Computed values

DFT (PBE) run on ordered Ga0.25Al0.75As (space group No. 6), under +0.75% shear between [001] and [100] finished: electron effective mass m* = 0.10 m_0
DFT (LDA) run on LaBiAl2O6 (space group R32) finished: electron effective mass m* = 0.31 m_0
LAK run on HfWO5 (space group No. 26) (remark: doubtful) finished: electron effective mass m* = 1.05 m_0
TASK run on GaB2N2P (space group No. 156) finished: electron effective mass m* = 0.39 m_0
r2SCAN+D3(BJ) run on KBiSn2O6 (space group No. 12) finished: electron effective mass m* = 0.42 m_0
DFT (LDA) run on rutile GeO2 (space group P42/mnm) finished: electron effective mass m* = 0.26 m_0
DFT (PBEsol) run on AgZn2GaS4 (space group Pmn21) finished: electron effective mass m* = 0.16 m_0
DFT (PBE) run on LiH2OCl (space group No. 63) finished: electron effective mass m* = 0.47 m_0
DFT (PBE) run on MgZnO2 (space group R-3m), +1.2% uniaxial strain along [0001] finished: electron effective mass m* = 0.26 m_0
GLLB-SC run on GeTiO4 (space group Pmn21) finished: electron effective mass m* = 0.72 m_0
DFT (PBEsol) run on ordered Mg0.25Cd0.5Zn0.25O (space group No. 6), +3% uniaxial strain parallel to [001] finished: electron effective mass m* = 0.14 m_0
optB88-vdW run on Hf2SnO6 (space group No. 164) finished: electron effective mass m* = 0.63 m_0
mBJ run on SnMgO2 (space group No. 99) finished: electron effective mass m* = 0.57 m_0
PW91 run on Cu2InScO4 (space group No. 10) finished: electron effective mass m* = 0.62 m_0
TASK run on ordered K0.5Na0.5Cl (space group No. 164), (0001) in-plane biaxial strain of +0.75% finished: electron effective mass m* = 0.49 m_0
DFT (PBEsol) run on CsCu2Br3 (space group No. 63) finished: electron effective mass m* = 0.30 m_0
r2SCAN+rVV10 run on CaSrHfSnO6 (space group No. 47) finished: electron effective mass m* = 0.35 m_0
SCAN run on Cs2AgYCl6 (space group P4/mmm) finished: electron effective mass m* = 0.71 m_0
PBE+D3(BJ) run on AlB7N8 (space group No. 35), -3% strain along the [001] axis, no transverse cell relaxation finished: electron effective mass m* = 0.72 m_0
GFN1-xTB (tight binding) run on alpha-Si3N4 (space group P31c), +1.5% biaxial strain in the (11-20) plane finished: electron effective mass m* = 0.93 m_0 [experiment: Si3N4 (amorphous): electron mass 0.5 m_e (film, approximate value)]
DFT (PBE) run on tetragonal CaTiO3, -3% strain along the [110] axis, no transverse cell relaxation (remark: doubtful) finished: electron effective mass m* = 0.78 m_0
DFT (PBE) run on empressite (AgTe) finished: electron effective mass m* = 0.20 m_0
r2SCAN+D3(BJ)-ATM run on ordered AgIn0.5Ga0.5O2 (space group No. 12) finished: electron effective mass m* = 0.32 m_0
GLLB-SC run on Si2GeO6 (space group C2), +3.6% biaxial strain in the (001) plane finished: electron effective mass m* = 0.60 m_0
RPBE run on ordered In1.5Al0.5O3 (space group No. 148), R3 configuration, 12% heteroatomic pairs finished: electron effective mass m* = 0.20 m_0
DFT (PBEsol) run on cubic LaAlO3 (space group No. 221) finished: electron effective mass m* = 0.52 m_0
DFT (PBEsol) run on Ga4PAs3 (space group P3m1) finished: electron effective mass m* = 0.09 m_0 [experiment: GaP0.25As0.75 (alloy, F-43m): electron mass 0.15 m_e (5.7e+18 carriers per cm³, 300 K, n-type, reflectivity and Faraday rotation)]
DFT (LDA) run on beta-NaFeO2-type MgSiN2 finished: electron effective mass m* = 0.38 m_0
DFT (r2SCAN) run on AgBiI4 (space group No. 74), under +3% shear between [100] and [001] (remark: doubtful) finished: electron effective mass m* = 0.40 m_0
DFT (PBEsol) run on ordered Cd0.125Zn0.875O (space group No. 38) finished: electron effective mass m* = 0.08 m_0
DFT (PBEsol) run on VTaO4 (space group No. 36) (remark: doubtful: the gap is so narrow that the bands may be inverted) finished: electron effective mass m* = 1.19 m_0
DFT (PBE) run on Ba2CdB6O12 (space group R-3), +3% shear strain between [1-100] and [0001] finished: electron effective mass m* = 0.59 m_0